DFT results

compound & space group & method & photon energy at which transitions between bands give an ε2 of 1 for the best-conducting or the mean polarisation [eV] & energy of the lowest plasmon for the best-conducting or the mean polarisation [eV] \\
\hline
SrAgO2 & P4/mmm, No. 123 & r2SCAN+rVV10, for the best-conducting or the mean polarisation & 2.21 & 2.33 \\